Simulation summary

| Formula | Space group | Method | Bulk elastic modulus [GPa] | experiment |
|---|---|---|---|---|
| tetragonal Sc₂MgAu₂Zn₂Al | P4̄m2, No. 115 | DFT-r2SCAN | 101 | - |
| hexagonal barium oxide | P6₃/m, No. 176 | r2SCAN+rVV10 | 37 | BaO (Fm-3m): bulk modulus = 74.06 GPa (298 K, isothermal) |
| tetragonal CaLa₂Pt₄Ge₃ | P4̄m2, No. 115 | DFT-r2SCAN | 105 | - |
| trigonal SrMgIn₂Ga₂ | P3̄m1, No. 164 | DFT-r2SCAN | 40 | - |
| monoclinic TlCuPSe₃ | P2₁/c, No. 14 | DFT-r2SCAN | 23 | - |
| monoclinic MgIn₂F₈ | C2/m, No. 12 | DFT-r2SCAN | 82 | - |
| monoclinic praseodymium metaborate | C2/c, No. 15 | DFT-r2SCAN | 134 | - |
| rhombohedral CaHf(BO₃)₂ | R3̄, No. 148 | DFT-r2SCAN | 125 | - |
| ScCu3Ga2 | P63/mmc | DFT-r2SCAN | 118 | - |
| tetragonal La₄Cu₄O₄SeS₃ | P4mm, No. 99 | DFT-r2SCAN | 88 | - |
| CsGdS2 | P63/mmc | r2SCAN+rVV10 | 46 | - |
| orthorhombic TiPTe | Immm, No. 71 | DFT-r2SCAN | 75 | - |
| cubic KIrO₃ | Pn3̄, No. 201 | DFT-r2SCAN | 103 | - |
| cubic Ba₃BiO | Pm3̄m, No. 221 | r2SCAN+rVV10 | 44 | - |
| monoclinic Sr₃BiMn₂Ti₂O₁₂ | C2/m, No. 12 | r2SCAN+U | 182 | - |
| orthorhombic SrCa₂Ag₄ | Immm, No. 71 | DFT-r2SCAN | 40 | - |
| orthorhombic Sr₂RhPdSn₄ | Amm2, No. 38 | DFT-r2SCAN | 59 | - |
| LaPdIn4 | Cmcm | DFT-r2SCAN | 71 | - |
| Ca3Al2Si3 | Cmcm | DFT-r2SCAN | 50 | - |
| tetragonal BaAl₂ | P4/nmm, No. 129 | DFT-r2SCAN | 26 | - |
| triclinic Ca₂Fe₂₂O₃₃ | P1, No. 1 | r2SCAN+U | 169 | - |
| trigonal BaYPd₂P₂ | P3̄m1, No. 164 | DFT-r2SCAN | 94 | - |
| NiPdPt4 | P4/mmm | DFT-r2SCAN | 242 | - |
| triclinic C₂₀H₁₀O₁₈Sm₂ | P1̄, No. 2 | r2SCAN+rVV10 | 51 | - |